Calculated properties

| Formula | Functional | Hirshfeld charge on the Cr in the first reactant [e] | B-Cl distance (reacting bond in the second reactant) [Å] | B-Cl Mayer bond order (reacting bond in the second reactant) | Hirshfeld charge on the B in the second reactant [e] |
|---|---|---|---|---|---|
| gas-phase reaction between CrO$_{2}$Cl$_{2}$ and BCl$_{3}$ yielding the addition product CrO(BCl$_{2}$O)Cl$_{3}$ | ωB97X-D3(BJ) | 0.70 | 1.74 | 1.33 | 0.16 |